* molybdenum interstitial in amorphous Ge2As3Se5, charge +2, Fermi level at mid-gap, mean over cells' lowest sites: DFT (r2SCAN) (remark: not checked against measurements; a learned potential made the glass; the guest binds to a flaw of the glass in some cells) E_sol (ref. bulk Mo) 1.37 eV, solution energy (atomic Mo reference) -4.25 eV
* NiSi2 (#225), Re substituting for Si (Re_{Si}), rich limits set by the pure elements or spontaneous vacancies, ignoring other compounds: PBEsol on r2SCAN geometries (remark: not checked against measurements) heat of solution of bulk rhenium at the Ni-rich limit 0.81 eV, heat of solution of bulk rhenium at the Si-rich limit 1.49 eV
* HfC (#225), Sb substituting for C (Sb_{C}): DFT (r2SCAN) (remark: not checked against measurements) dissolution energy of Sb with bulk Sb and diamond as reference states 6.28 eV
* tin interstitial in amorphous Zr2Al2O7, charge +2, Fermi level at mid-gap, mean over cells' lowest sites: DFT (r2SCAN) (remark: not checked against measurements; a learned potential made the glass) E_sol (ref. bulk Sn) 1.00 eV, solution energy (atomic Sn reference) -2.13 eV
* Ni2Si (#62), one Cl atom captured by the Ni monovacancy, the lowest of the inequivalent Ni sites, Cl next to 8 Ni, one Si atom moved from its own site to a site of Ni, including the vacancy's formation, Cl taken from HCl with release of H2, removed Ni referred to the pure element: PBEsol on rescaled r2SCAN geometries (remark: not checked against measurements) dissolution energy neglecting zero-point vibrations 5.61 eV, E_sol incl. r2SCAN ZPE 5.60 eV
* TaN (P-62m), In on Ta's site, the lowest of the inequivalent sites, rich limits set by the pure elements or spontaneous vacancies, ignoring other compounds: RPBE on r2SCAN geometries (remark: not checked against measurements; may not be converged with the cell's size) heat of solution of bulk indium at the Ta-rich limit 3.96 eV, heat of solution of bulk indium at the N-rich limit 1.99 eV
* RhSi (#62), In at an interstitial site (In_{i}): optB86b-vdW on r2SCAN geometries (remark: not checked against measurements; it pushes an atom of Si off its site) dissolution energy of In, referenced to bulk In 3.66 eV
* MoP (#187), Sn substituting for Mo (Sn_{Mo}), rich limits set by the pure elements or spontaneous vacancies, ignoring other compounds: PBEsol on r2SCAN geometries (remark: not checked against measurements) heat of solution of bulk tin at the Mo-rich limit 4.97 eV, heat of solution of bulk tin at the P-rich limit 3.45 eV
* Zr2Al2O7 glass, one H2 molecule, at one cell's lowest site, centred 1.21 Å from the nearest atom of the undisturbed glass, closest contact H to Al 2.09 Å: rev-vdW-DF2 on r2SCAN+rVV10 geometries (remark: not checked against measurements; a learned potential made the glass; bonds of the glass change; for the intact gas, which may also react with the glass) incorporation energy E_inc (free-gas reference, negative means bound) 0.67 eV
* TiSi2 (Cmcm), Bi on Ti's site, rich limits set by the pure elements or spontaneous vacancies, ignoring other compounds: PBEsol on r2SCAN geometries (remark: not checked against measurements) heat of solution of bulk bismuth at the Ti-rich limit 7.19 eV, heat of solution of bulk bismuth at the Si-rich limit 5.17 eV
* AlSc (#221), Cu substituting for Al (Cu_{Al}), rich limits set by the pure elements or spontaneous vacancies, ignoring other compounds: optB86b-vdW on r2SCAN geometries (remark: not checked against measurements) heat of solution of bulk copper at the Sc-rich limit -0.58 eV, heat of solution of bulk copper at the Al-rich limit 0.37 eV
* amorphous GeO2, one NH3 molecule, at one cell's lowest site, centred 2.45 Å from the nearest atom of the undisturbed glass, closest contact H to O 1.96 Å: r2SCAN+rVV10 (remark: not checked against measurements; a learned potential made the glass) incorporation energy E_inc (free-gas reference, negative means bound) -1.36 eV, ΔZPE of dissolution 0.16 eV
* bond-switching model of amorphous SiO2 at normal density, one HCl molecule, at one cell's lowest site, centred 3.19 Å from the nearest atom of the undisturbed glass, closest contact H to O 1.95 Å: rev-vdW-DF2 on r2SCAN+rVV10 geometries (remark: not checked against measurements; the glass is a bond-switching model) incorporation energy E_inc (free-gas reference, negative means bound) -0.41 eV
* Ta5N6 (#193), Hf at an interstitial site (Hf_{i}): optB86b-vdW on r2SCAN geometries (remark: not checked against measurements; it pushes an atom of Ta off its site) dissolution energy of Hf, referenced to bulk Hf -0.39 eV
* an extra Ga atom in hydrogenated amorphous silicon carbonitride (SiCN:H) with 21% H, charge +1, Fermi level at mid-gap, mean over cells' lowest sites: PBEsol on r2SCAN geometries (remark: not checked against measurements; the glass is a bond-switching model; the guest binds to a flaw of the glass in some cells; the glass settled further in some cells) E_sol (ref. bulk Ga) 0.29 eV
* an extra Ag atom in organosilicate glass (SiCOH) with two methyl groups to three Si, charge -1, Fermi level at mid-gap, mean over cells' lowest sites: DFT (r2SCAN) (remark: not checked against measurements; the glass is a bond-switching model) E_sol (ref. bulk Ag) 4.03 eV, solution energy (atomic Ag reference) 1.16 eV
* Nb4N3 (I4/mmm), V on Nb's site, the lowest of the inequivalent sites: optB86b-vdW on r2SCAN geometries (remark: not checked against measurements) dissolution energy of V with elemental bulk V and Nb as reference states 0.28 eV
* TiRu (#221), Ni substituting for Ru (Ni_{Ru}): optB86b-vdW on r2SCAN geometries (remark: not checked against measurements) dissolution energy of Ni with elemental bulk Ni and Ru as reference states 1.06 eV
* an extra Pt atom in amorphous Hf41Si11N48, relaxed from the largest voids, mean over sites: RPBE on r2SCAN geometries (remark: not checked against measurements; a learned potential made the glass) E_sol (ref. bulk Pt) -0.76 eV
* borosilicate glass with four B to 15 Si (modelled as Si30B8O72), one H2O molecule, at one cell's lowest site, centred 2.54 Å from the nearest atom of the undisturbed glass, closest contact H to O 2.02 Å: r2SCAN on r2SCAN+rVV10 geometries (remark: not checked against measurements; the glass is a bond-switching model) incorporation energy E_inc (free-gas reference, negative means bound) -0.42 eV
* NbAl3 (I4/mmm), B trapped at a vacancy of Al, the lowest of the inequivalent Al sites, B next to 4 Nb and 8 Al, including the vacancy's formation, B taken from B2H6 with release of H2, removed Al referred to the pure element: r2SCAN+rVV10 on rescaled r2SCAN geometries (remark: not checked against measurements) dissolution energy neglecting zero-point vibrations 1.96 eV, E_sol incl. r2SCAN ZPE 1.56 eV
* RuSi (#221), Cd substituting for Si (Cd_{Si}): PBEsol on r2SCAN geometries (remark: not checked against measurements; may not be converged with the cell's size) dissolution energy of Cd with elemental bulk Cd and Si as reference states 2.22 eV
* Ta2N (P-31m), Cr on Ta's site, rich limits set by the pure elements or spontaneous vacancies, ignoring other compounds: optB86b-vdW on r2SCAN geometries (remark: not checked against measurements) heat of solution of bulk chromium at the Ta-rich limit 1.45 eV, heat of solution of bulk chromium at the N-rich limit -0.10 eV
* WN (#221), Pd substituting for N (Pd_{N}), rich limits set by the pure elements or spontaneous vacancies, ignoring other compounds: RPBE on r2SCAN geometries (remark: not checked against measurements) heat of solution of bulk palladium at the W-rich limit 3.07 eV, heat of solution of bulk palladium at the N-rich limit 3.55 eV
* TiB2 (#191), one F atom captured by the Ti monovacancy, F next to 1 B, including the vacancy's formation, F taken from F2 gas, removed Ti referred to the pure element: RPBE on rescaled r2SCAN geometries (remark: not checked against measurements) dissolution energy neglecting zero-point vibrations 6.02 eV, E_sol incl. r2SCAN ZPE 6.06 eV
* Mo2C (#60), Fe substituting for C (Fe_{C}): optB86b-vdW on r2SCAN geometries (remark: not checked against measurements) dissolution energy of Fe with bulk Fe and diamond as reference states 3.86 eV
* TaSi2 (#180), one P atom captured by the Si monovacancy, P next to 5 Ta and 7 Si, including the vacancy's formation, P taken from P2 gas, removed Si referred to the pure element: r2SCAN+rVV10 on rescaled r2SCAN geometries (remark: not checked against measurements) dissolution energy neglecting zero-point vibrations -1.08 eV, E_sol incl. r2SCAN ZPE -1.05 eV
* AlNi3 (#221), one S atom captured by the Ni monovacancy, S next to 8 Ni and 4 Al, including the vacancy's formation, S taken from H2S with release of H2, removed Ni referred to the pure element: r2SCAN+rVV10 on rescaled r2SCAN geometries (remark: not checked against measurements; run without spin, though r2SCAN would give the crystal moments) dissolution energy neglecting zero-point vibrations 0.34 eV, E_sol incl. r2SCAN ZPE 0.23 eV
* MoSi2 (#139), Ga substituting for Si (Ga_{Si}): RPBE on r2SCAN geometries (remark: not checked against measurements; may not be converged with the cell's size) dissolution energy of Ga with elemental bulk Ga and Si as reference states 0.55 eV
* extra Ni atom in amorphous sp²-bonded BN, charge +1, Fermi level at mid-gap, mean over cells' lowest sites: r2SCAN+rVV10 on r2SCAN geometries (remark: not checked against measurements; the glass is a bond-switching model; the glass settled further in some cells) E_sol (ref. bulk Ni) 1.20 eV, solution energy (atomic Ni reference) -3.65 eV
* HfB2 (#191), one N atom captured by the B monovacancy, N next to 2 B, including the vacancy's formation, N taken from N2 gas, removed B referred to the pure element: RPBE on rescaled r2SCAN geometries (remark: not checked against measurements) dissolution energy neglecting zero-point vibrations 3.98 eV, E_sol incl. r2SCAN ZPE 3.98 eV
* indium interstitial in amorphous Zn2SiO4, charge +3, Fermi level at mid-gap, mean over cells' lowest sites: PBEsol on r2SCAN geometries (remark: not checked against measurements; a learned potential made the glass) E_sol (ref. bulk In) -1.01 eV, solution energy (atomic In reference) -3.73 eV